Computed values

BaPbAlBiO6 (F-43m) was studied in DFT (PBEsol) (remark: doubtful: the cell and its end members may not have kept one structure), where its alloy formation enthalpy from the Fm-3m parent compounds Ba2AlBiO6 and Pb2AlBiO6 equals -1.149 meV/atom.